DFT results

Within DFT-r2SCAN, NiTi6N4 (space group I4/mmm) is found to have a shear modulus of 129 GPa and an elastic modulus (E) of 326 GPa.
Within DFT-r2SCAN, PbHf₂O₅ (space group Pmmn, #59) is found to have a crystal density of 10.59 g/cm^3 and an atomization energy per atom of 6.75 eV atom⁻¹.
Within DFT-r2SCAN, Zr3Zn3O (space group Fd-3m) is found to have a crystal density of 7.32 g/cm^3, a ΔE vs. competing phases of 14 meV per atom, an atomization energy per atom of 4.55 eV atom⁻¹ and a N(E_F) of 0.60 per eV per atom.
Within r2SCANh, Mg16PoSe8S7 (space group I-42m) (no spin) is found to have a crystal density of 3.01 g/cm^3.
A (100)-oriented surface of CaZrV₂O₈ (space group I-4m2, #119) was studied in band alignment (HSE06, as a correction to r2SCAN), where its ΔE_c relative to InP (HSE06) equals -0.44 eV, its HSE06 hole injection barrier from InP equals 3.07 eV and its lower of the electron and hole barriers from InP (HSE06, most stable facet) equals -0.44 eV.
Within r2SCAN, against HSE06's band edges, a Co_B center in AgBSe₂ (space group I-42d, #122) is found to have an acceptor transition level relative to the valence band maximum of 0.65 eV and a deepest defect energy level (above the VBM or below the CBM, whichever is closer) of 0.65 eV.
A (101)-oriented surface of La₆Ge₃N₂ (space group I4/mmm, #139) was studied in DFT-r2SCAN, where its surface energy γ equals 0.75 J/m².
sulfuryl fluoride (SO₂F₂) (space group P4₁2₁2, #92) was studied in r2SCAN+rVV10, where its theoretical band gap equals 6.89 eV.
Within DFT-HSE06, Y(CO₃)₂ (space group C2/c, #15) is found to have a theoretical band gap of 0.00 eV.
Mg₃PdCu (space group Cmcm, #63) was studied in r2SCAN+rVV10, where its enthalpy of formation equals -0.31 eV atom⁻¹.
Within DFT-HSE06, BiScO₄ (space group I4₁md, #109) is found to have a theoretical band gap of 1.39 eV.
Mn₂FeCo (space group F-43m, #216) was studied in DFT-r2SCAN, where its crystal density equals 7.39 g/cm^3, its ΔE vs. competing phases equals 207 meV per atom, its atomization energy per atom equals 3.92 eV atom⁻¹ and its N(E_F) equals 0.87 per eV per atom.